Computed values

r²SCAN shifted to the HSE06 gap run on Zr₂ON₂ (P1) finished: n (λ = 589 nm, E at 33° to a) = 2.68, principal refractive index at 589 nm (axis inclined 14° to c) = 2.71, refractive index at 589 nm nearly normal to the ac plane = 2.72
r²SCAN shifted to the HSE06 gap run on CuGa₂AsSe₂ (Cmc2₁) finished: n_a(589 nm) = 3.52, refractive index n along [010] at λ = 589 nm = 3.73, real part of the refractive index for E ∥ c at 589 nm = 3.56
r²SCAN shifted to the HSE06 gap with spin–orbit coupling run on BaCaHgSb₂ (Cmc2₁) finished: n_a(589 nm) = 4.55, refractive index n along [010] at λ = 589 nm = 4.55, real part of the refractive index for E ∥ c at 589 nm = 4.86
r²SCAN+rVV10 shifted to the HSE06 gap run on BiThNSe₂ (P4/nmm) finished: real part of the refractive index at 589 nm with the electric field perpendicular to c = 3.53, real part of the refractive index for E ∥ c at 589 nm = 3.65
r²SCAN+U shifted to the HSE06 gap run on MnTi₂O₄ (I4₁/a) finished: real part of the refractive index at 589 nm with the electric field perpendicular to c = 2.42, real part of the refractive index for E ∥ c at 589 nm = 2.45
r²SCAN+rVV10 shifted to the HSE06 gap run on AuSb₂H₄F₁₆ (P1̄) finished: index of refraction at 589 nm along a principal axis tilted 18° from b = 1.46, n (λ = 589 nm, E at 24° to a) = 1.50, principal refractive index at 589 nm (axis inclined 28° to c) = 1.52
r²SCAN+rVV10 shifted to the HSE06 gap run on C₁₅H₁₈N₄O₃ (P2₁) finished: n (λ = 589 nm, E at 22° to a) = 1.68, refractive index n along [010] at λ = 589 nm = 1.69, principal refractive index at 589 nm (axis inclined 27° to c) = 1.88
r²SCAN+rVV10 shifted to the HSE06 gap run on W₃Se₄S₂ (P6̄m2) finished: real part of the refractive index at 589 nm with the electric field perpendicular to c = 4.53, real part of the refractive index for E ∥ c at 589 nm = 3.10
r²SCAN+rVV10 shifted to the HSE06 gap run on Cs₂PoI₄ (I4/mmm) finished: real part of the refractive index at 589 nm with the electric field perpendicular to c = 2.42, real part of the refractive index for E ∥ c at 589 nm = 1.80
r²SCAN+U shifted to the HSE06 gap run on ZnNiTiO₄ (P4₁22) finished: real part of the refractive index at 589 nm with the electric field perpendicular to c = 2.19, real part of the refractive index for E ∥ c at 589 nm = 2.18
r²SCAN shifted to the HSE06 gap run on AgWSbO₆ (P3̄1c) finished: real part of the refractive index at 589 nm with the electric field perpendicular to c = 2.44, real part of the refractive index for E ∥ c at 589 nm = 2.24
r²SCAN+rVV10 shifted to the HSE06 gap run on (NH4)2MoS4 (Pnma) finished: n_a(589 nm) = 2.58, refractive index n along [010] at λ = 589 nm = 2.68, real part of the refractive index for E ∥ c at 589 nm = 2.71
r²SCAN+U+rVV10 shifted to the HSE06 gap run on FePdCl₅ (C2/c) finished: refractive index n along [010] at λ = 589 nm = 2.10, n (λ = 589 nm, E at 16° to a) = 2.32, principal refractive index at 589 nm (axis inclined 10° to c) = 2.66
r²SCAN+rVV10 shifted to the HSE06 gap run on BaBi2O4 (R-3m) finished: real part of the refractive index at 589 nm with the electric field perpendicular to c = 2.32, real part of the refractive index for E ∥ c at 589 nm = 2.14
r²SCAN+U shifted to the HSE06 gap run on CoSb₂O₆ (P4₂/mnm) finished: real part of the refractive index at 589 nm with the electric field perpendicular to c = 2.05, real part of the refractive index for E ∥ c at 589 nm = 2.14
r²SCAN shifted to the HSE06 gap run on Ba₂InGaO₅ (Imma) finished: n_a(589 nm) = 1.97, refractive index n along [010] at λ = 589 nm = 1.99, real part of the refractive index for E ∥ c at 589 nm = 1.99